Co5NiGa6 [Cmmm] by r2SCAN → EFG Vzz (Ni) -1.38 ×10²¹ V/m², electric field gradient asymmetry η at the nickel nucleus 0.20, magnitude of e²qQ/h at the Ni site 5.39 MHz, highest Ni NQR frequency 2.71 MHz
Zn2InSbO6 [C2/c] by r2SCAN → EFG Vzz (Zn) 5.64 ×10²¹ V/m², electric field gradient asymmetry η at the zinc nucleus 0.33, magnitude of e²qQ/h at the Zn site 16.6 MHz, highest Zn NQR frequency 4.89 MHz, EFG Vzz (In) 18.3 ×10²¹ V/m², electric field gradient asymmetry η at the indium nucleus 0.02
In4Y3La [Pmma] by r2SCAN → EFG Vzz (La) 4.81 ×10²¹ V/m², electric field gradient asymmetry η at the lanthanum nucleus 0.12, magnitude of e²qQ/h at the La site 23.9 MHz, highest La NQR frequency 5.12 MHz
RuCo2Mn [P4/mmm] by r2SCAN → EFG Vzz (Mn) 2.37 ×10²¹ V/m², electric field gradient asymmetry η at the manganese nucleus 0.00, magnitude of e²qQ/h at the Mn site 18.9 MHz, highest Mn NQR frequency 5.66 MHz, EFG Vzz (Co) 1.21 ×10²¹ V/m², electric field gradient asymmetry η at the cobalt nucleus 0.77
K3Rb3Te4Se2 [P-62m] by r²SCAN+rVV10 → EFG Vzz (Rb) 0.72 ×10²¹ V/m², electric field gradient asymmetry η at the rubidium nucleus 0.57, magnitude of e²qQ/h at the Rb site 2.33 MHz, highest Rb NQR frequency 1.23 MHz, EFG Vzz (K) -0.33 ×10²¹ V/m², electric field gradient asymmetry η at the potassium nucleus 0.22
ZnAu8Ge2 [C2/m] by r2SCAN → EFG Vzz (Zn) -4.91 ×10²¹ V/m², electric field gradient asymmetry η at the zinc nucleus 0.68, magnitude of e²qQ/h at the Zn site 14.5 MHz, highest Zn NQR frequency 4.04 MHz, EFG Vzz (Ge) 3.93 ×10²¹ V/m², electric field gradient asymmetry η at the germanium nucleus 0.48
Ga2Fe2V3 [R-3m] by r2SCAN → EFG Vzz (Fe) 2.28 ×10²¹ V/m², electric field gradient asymmetry η at the iron nucleus 0.00, EFG Vzz (Ga) 4.63 ×10²¹ V/m², electric field gradient asymmetry η at the gallium nucleus 0.00, magnitude of e²qQ/h at the Ga site 19.1 MHz, highest Ga NQR frequency 9.57 MHz
In8Pd4Y [I4/mmm] by r2SCAN → EFG Vzz (Y) 3.32 ×10²¹ V/m², electric field gradient asymmetry η at the yttrium nucleus 0.00, EFG Vzz (Pd) -4.27 ×10²¹ V/m², electric field gradient asymmetry η at the palladium nucleus 0.28, magnitude of e²qQ/h at the Pd site 68.2 MHz, highest Pd NQR frequency 20.1 MHz
C18H12FNO3 [P-1] by r²SCAN+rVV10 → EFG Vzz (N) -11.2 ×10²¹ V/m², electric field gradient asymmetry η at the nitrogen nucleus 0.07, magnitude of e²qQ/h at the N site 5.55 MHz, highest N NQR frequency 4.27 MHz, EFG Vzz (F) 27.5 ×10²¹ V/m², electric field gradient asymmetry η at the fluorine nucleus 0.16
SmMg2H7 [P41212] by r2SCAN → EFG Vzz (Mg) 0.38 ×10²¹ V/m², electric field gradient asymmetry η at the magnesium nucleus 0.95, magnitude of e²qQ/h at the Mg site 1.81 MHz, highest Mg NQR frequency 0.482 MHz
Mn2CrSi6 [C222] by r2SCAN → EFG Vzz (Cr) 2.05 ×10²¹ V/m², electric field gradient asymmetry η at the chromium nucleus 0.87, magnitude of e²qQ/h at the Cr site 7.45 MHz, highest Cr NQR frequency 4.16 MHz, EFG Vzz (Mn) -0.40 ×10²¹ V/m², electric field gradient asymmetry η at the manganese nucleus 0.08
MoCr2Pd9 [P4/mmm] by r2SCAN → EFG Vzz (Mo) -0.50 ×10²¹ V/m², electric field gradient asymmetry η at the molybdenum nucleus 0.00, magnitude of e²qQ/h at the Mo site 0.268 MHz, highest Mo NQR frequency 0.080 MHz, EFG Vzz (Cr) -0.43 ×10²¹ V/m², electric field gradient asymmetry η at the chromium nucleus 0.00
BaPbMgTe3 [P21/m] by r²SCAN+rVV10 → EFG Vzz (Ba) 4.02 ×10²¹ V/m², electric field gradient asymmetry η at the barium nucleus 0.24, magnitude of e²qQ/h at the Ba site 22.9 MHz, highest Ba NQR frequency 11.6 MHz, EFG Vzz (Pb) -10.6 ×10²¹ V/m², electric field gradient asymmetry η at the lead nucleus 0.27
Tl2CsAtF2 [P2_1/m] by r²SCAN+rVV10 → EFG Vzz (F) 3.48 ×10²¹ V/m², electric field gradient asymmetry η at the fluorine nucleus 0.48
Ni2WSi3 [Pmc2_1] by r2SCAN → EFG Vzz (W) -6.65 ×10²¹ V/m², electric field gradient asymmetry η at the tungsten nucleus 0.99
PdRh4La2Ge3 [P-4m2] by r2SCAN → EFG Vzz (La) 3.85 ×10²¹ V/m², electric field gradient asymmetry η at the lanthanum nucleus 0.75, magnitude of e²qQ/h at the La site 19.2 MHz, highest La NQR frequency 3.86 MHz, EFG Vzz (Pd) -0.65 ×10²¹ V/m², electric field gradient asymmetry η at the palladium nucleus 0.00
Co3Mn [P-6m2] by r2SCAN → EFG Vzz (Mn) -2.63 ×10²¹ V/m², electric field gradient asymmetry η at the manganese nucleus 0.00, magnitude of e²qQ/h at the Mn site 21.0 MHz, highest Mn NQR frequency 6.30 MHz
AuNiBa2N [P4/mmm] by r2SCAN → EFG Vzz (Ba) -24.5 ×10²¹ V/m², electric field gradient asymmetry η at the barium nucleus 0.61, magnitude of e²qQ/h at the Ba site 140 MHz, highest Ba NQR frequency 74.1 MHz, EFG Vzz (Ni) -1.76 ×10²¹ V/m², electric field gradient asymmetry η at the nickel nucleus 0.00
SbP3O9 [C2221] by r2SCAN → EFG Vzz (Sb) -22.5 ×10²¹ V/m², electric field gradient asymmetry η at the antimony nucleus 0.17, magnitude of e²qQ/h at the Sb site 295 MHz, highest Sb NQR frequency 88.1 MHz
TaNiSe5 [Cmcm] by r²SCAN+rVV10 → EFG Vzz (Ni) -0.84 ×10²¹ V/m², electric field gradient asymmetry η at the nickel nucleus 0.64, magnitude of e²qQ/h at the Ni site 3.29 MHz, highest Ni NQR frequency 1.75 MHz, EFG Vzz (Ta) -4.52 ×10²¹ V/m², electric field gradient asymmetry η at the tantalum nucleus 0.36
RhNaCl4 [C2/c] by r²SCAN+rVV10 → EFG Vzz (Na) 0.51 ×10²¹ V/m², electric field gradient asymmetry η at the sodium nucleus 0.78, magnitude of e²qQ/h at the Na site 1.28 MHz, highest Na NQR frequency 0.704 MHz, EFG Vzz (Rh) 1.92 ×10²¹ V/m², electric field gradient asymmetry η at the rhodium nucleus 0.00
Na2Y2ZrSe6 [C2/m] by r²SCAN+rVV10 → EFG Vzz (Na) -0.157 ×10²¹ V/m², electric field gradient asymmetry η at the sodium nucleus 0.08, magnitude of e²qQ/h at the Na site 0.396 MHz, highest Na NQR frequency 0.198 MHz, EFG Vzz (Y) 1.05 ×10²¹ V/m², electric field gradient asymmetry η at the yttrium nucleus 0.17
Ba4NiO6 [R-3c] by r²SCAN+U → EFG Vzz (Ni) -0.40 ×10²¹ V/m², electric field gradient asymmetry η at the nickel nucleus 0.00, magnitude of e²qQ/h at the Ni site 1.56 MHz, highest Ni NQR frequency 0.778 MHz, EFG Vzz (O) 13.1 ×10²¹ V/m², electric field gradient asymmetry η at the oxygen nucleus 0.14
AlPdMg4 [I422] by r2SCAN → EFG Vzz (Mg) -1.33 ×10²¹ V/m², electric field gradient asymmetry η at the magnesium nucleus 0.86, magnitude of e²qQ/h at the Mg site 6.38 MHz, highest Mg NQR frequency 1.73 MHz, EFG Vzz (Pd) -3.55 ×10²¹ V/m², electric field gradient asymmetry η at the palladium nucleus 0.00
WNiZn2O6 [P2_1/c] by r²SCAN+U → EFG Vzz (Zn) -4.48 ×10²¹ V/m², electric field gradient asymmetry η at the zinc nucleus 0.36, magnitude of e²qQ/h at the Zn site 13.2 MHz, highest Zn NQR frequency 3.87 MHz, EFG Vzz (Ni) -4.82 ×10²¹ V/m², electric field gradient asymmetry η at the nickel nucleus 0.14
Ti3GeO7 [P2_1/m] by r²SCAN+U → EFG Vzz (Ge) -25.6 ×10²¹ V/m², electric field gradient asymmetry η at the germanium nucleus 0.10, magnitude of e²qQ/h at the Ge site 121 MHz, highest Ge NQR frequency 20.2 MHz
Am2YO6 [Immm] by r2SCAN → EFG Vzz (Y) -0.45 ×10²¹ V/m², electric field gradient asymmetry η at the yttrium nucleus 0.93
MoInZnF6 [P312] by r²SCAN+U → EFG Vzz (F) -6.99 ×10²¹ V/m², electric field gradient asymmetry η at the fluorine nucleus 0.73
CuTa5 [C2/m] by r2SCAN → EFG Vzz (Cu) -1.48 ×10²¹ V/m², electric field gradient asymmetry η at the copper nucleus 0.44, magnitude of e²qQ/h at the Cu site 7.85 MHz, highest Cu NQR frequency 4.05 MHz
W2Ca3Si3O12 [Ia-3d] by r²SCAN+U → EFG Vzz (Ca) -3.17 ×10²¹ V/m², electric field gradient asymmetry η at the calcium nucleus 0.49, magnitude of e²qQ/h at the Ca site 3.13 MHz, highest Ca NQR frequency 0.654 MHz, EFG Vzz (W) 6.42 ×10²¹ V/m², electric field gradient asymmetry η at the tungsten nucleus 0.00
Ni6Si2B [P-62m] by r2SCAN → EFG Vzz (Si) 3.56 ×10²¹ V/m², electric field gradient asymmetry η at the silicon nucleus 0.00, EFG Vzz (B) -0.22 ×10²¹ V/m², electric field gradient asymmetry η at the boron nucleus 0.00, magnitude of e²qQ/h at the B site 0.218 MHz, highest B NQR frequency 0.109 MHz
Mn3Rb2S4 [Ibam] by r²SCAN+rVV10 → EFG Vzz (Rb) 1.66 ×10²¹ V/m², electric field gradient asymmetry η at the rubidium nucleus 0.73, magnitude of e²qQ/h at the Rb site 5.36 MHz, highest Rb NQR frequency 2.91 MHz, EFG Vzz (S) -2.59 ×10²¹ V/m², electric field gradient asymmetry η at the sulfur nucleus 0.28